| compound | symmetry | system | functional | remark | top optical phonon [cm⁻¹] |
|---|---|---|---|---|---|
| InGa2N2As | P3m1 | ε_biax = +2.4% in the (10-10) plane | SevenNet-l3i5 (machine-learned potential) | without LO-TO splitting | 490 |
| PbCd3Se3Te | Pmm2 | -1.5% biaxial strain in the (010) plane | DFT (PBEsol) | without LO-TO splitting | 184 |
| Hg3ZnSe2Te2 | R3m | - | Stillinger-Weber (force field) | without LO-TO splitting | 269 |
| Ba2LaRuO6 | R-3 | uniaxially strained by -1% along [0001] | hybrid DFT (HSE06) | not the ground state; without LO-TO splitting | 761 |
| Sc3Se2O2 | C2/m | - | DFT (PBEsol) | without LO-TO splitting | 412 |
| Mg2TiCd | P4/mmm | - | MACE-MPA-0 (machine-learned potential) | not the ground state; without LO-TO splitting | 260 |
| Be2Cd2HgS5 | R3m | - | DFT (r2SCAN) | without LO-TO splitting | 631 |
| GaAl3P2Sb2 | P-4m2 | uniaxially strained by +1% along [001] | DFT (PBEsol) | without LO-TO splitting | 398 |
| LaTa2Ir2 | I4/mmm | - | PET-MAD-S 1.6 (machine-learned potential) | without LO-TO splitting | 161 |
| HfNiGe | Pnma | - | DFT (r2SCAN) | without LO-TO splitting | 276 |
| Ca3As2P | P-62m | uniaxially strained by +0.75% along [0001] | DFT (PBEsol) | without LO-TO splitting | 398 |
| Ga3Al2As4Sb | R3m | - | GFN1-xTB (tight binding) | without LO-TO splitting | 342 |
| L12 Pt3In | Pm-3m | uniaxially strained by +2.25% along [111] | DFT (PBEsol) | without LO-TO splitting | 186 |
| B2 RhAl | Pm-3m | -1% biaxial strain in the (111) plane | PET-OMat-S (machine-learned potential) | without LO-TO splitting | 289 |
| InAl4As3Bi2 | Imm2 | - | DFT (PBEsol) | without LO-TO splitting | 339 |
| Cu2ZnSiS2Se2 | Fmm2 | - | MACE-MPA-0 (machine-learned potential) | without LO-TO splitting | 421 |